First-principles data

## hydroxylated monoclinic ZrO₂ (1̄11) surface with a bridging OH density of 4.5 nm⁻², reaction [C4H10O3P]H* + Hf(NMe2)4 → [C4H10O3P]Hf(NMe2)3* + HNMe2 (Hf(NMe2)4 = tetrakis(dimethylamido)hafnium) at a full inhibitor layer of butylphosphonic acid (bound by BuPO3H2 + OH* → PC4H10O3* + H2O; 4.5 per nm²), 10 Pa gas pressure, 1.33 nm² cell
transition-state theory on r2SCAN+rVV10 results
remark: not checked against measurements; an unconfirmed saddle; the reference layer relaxed to a lower form; with estimated vibrations
Arrhenius activation energy of the reaction from the adsorbed state (250 °C): 0.42 eV
log10 of the prefactor of the reaction from the adsorbed state in s⁻¹ (250 °C): 9.9
log10 of the rate constant of the reaction from the adsorbed state in s⁻¹ (250 °C): 5.8
log10 of the reaction probability per collision (250 °C): -7.0

## beta-Ga2O3 [C2/m], C on O's site, charge 0, at a 3-fold site of O, Cs symmetry, local vibrational mode: the only one
DFT-r2SCAN results
remark: may lie within the host's longitudinal optical band
share of the mode's kinetic energy (on the defect's C): 0.87
share of the mode's kinetic energy (on a Ga 1.97 Å from the defect's C): 0.02
share of the mode's kinetic energy (on an O 1.62 Å from the defect's C): 0.02

## In-Ga-Zn oxide (amorphous, 1:4:1 metal atomic ratio), Ga atom (bonded to 4 O; to 5 O without the defect; 3.40 Å from the defect) at an O vacancy (charge 0; the missing O was bonded to 1 In and 2 Ga; nearest metals Ga at 1.3 Å, Ga at 1.6 Å, In at 2.2 Å, In at 3.4 Å and Ga at 3.4 Å)
HSE06 on r2SCAN geometries results
remark: such values missed their lab check; a learned potential made the glass
quadrupole coupling C_Q of ⁷¹Ga: 14.4 MHz

## a-HfO₂ (initially 6.7 OH/nm²) with 3.3 OH/nm² replaced by Cl, cell area 1.20 nm²
HSE06//r2SCAN+rVV10 results
remark: a rebuilt layer, which a real surface needn't reach; one patch of a glass that a learned potential made
shift of the vacuum level from the unmodified surface (against the potential deep in the slab): 1.42 eV

## amorphous InGaZnO₄ with a low mass density of 5.24 g cm⁻³, O atom (bonded to 1 Ga and 2 Zn; 3.99 Å from the defect) at interstitial H (charge +1; as a hydroxyl; nearest metals Ga at 2.4 Å, Zn at 2.7 Å, Zn at 2.9 Å, Zn at 2.9 Å and Ga at 3.1 Å)
HSE06 on r2SCAN geometries results
remark: such values missed their lab check; a learned potential made the glass; the sign means little, as η is near 1
quadrupole coupling C_Q of ¹⁷O: 4.46 MHz

## Ti [P63/mmc], coherent twin boundary on (10-11)
PBEsol on r2SCAN geometries results
remark: not checked against measurements
fault energy: 123 mJ/m²

## vapor-phase ligand metathesis of In(CH₃)₃ with AlI₃ giving In(CH₃)₂I and Al(CH₃)I₂
r2SCAN-D4//ωB97X-D3(BJ) results
remark: not checked against measurements
reaction enthalpy at 298 K: -57.8 kJ/mol

## F in place of one W atom 4.4 Å below the W(110) surface, F relaxes off the site
rev-vdW-DF2 results
height of F above the clean surface's top atoms: -3.83 Å
displacement of F from the lattice site: 0.94 Å
distance from F to the nearest W: 2.26 Å
Bader charge of F: -0.78 e
largest displacement of a host atom: 0.08 Å